crystal; symmetry; method; remark; Pugh's ratio B/G; speed of longitudinal sound waves [km/s]; shear wave velocity [km/s]; Debye velocity [km/s]; characteristic Debye temperature Θ [K]; κL,min [W m⁻¹ K⁻¹]
tetragonal InRu4Y5; P4/mmm, #123; r²SCAN; metallic, and in good metals electrons carry most of the heat; 2.29; 4.52; 2.37; 2.66; 287; 0.68